DFT results

## clean (10-10) surface of wurtzite ZnO, surface Zn atom (bonded to 3 O, and to I of the adsorbate; level with the adsorbate-free surface's top heavy atom) beside reacted SiH2I2 (split into H2ISi (on O and Zn) and I (on Zn)), adsorbed at an areal density of 0.75/nm²
r²SCAN on r²SCAN+rVV10 geometries results
remark: other products may be lower
Bader charge of Zn (ground state): 1.21 e
Bader charge of Zn (with the core hole, counting its charge): 1.73 e